Calculated properties

transition-state theory on r²SCAN+rVV10 with PBEsol's prefactor predicts that an isolated Mg atom adsorbed at the B-type ledge of Hf(0001) (triangular microfacet geometry) (remark: this method missed its lab check on barriers; the slab's magnetism may be an artefact; only a scale, as the barrier is under 3 kT) has a single-path rate of terrace migration by hopping at 400 °C of 2.7e+11 s⁻¹. transition-state theory on r²SCAN+rVV10 predicts that an isolated Ir atom adsorbed at the B-type ledge of Au(111) (triangular microfacet geometry) (remark: this method missed its lab check on barriers; the adatom is metastable, as it's lower once it enters or rearranges the surface; functionals disagree on its spin) has a single-path rate of terrace migration by hopping at 25 °C of 7.1e+09 s⁻¹, a single-path rate of terrace migration by hopping at 100 °C of 2.2e+10 s⁻¹ and a single-path rate of terrace migration by hopping at 250 °C of 8.1e+10 s⁻¹.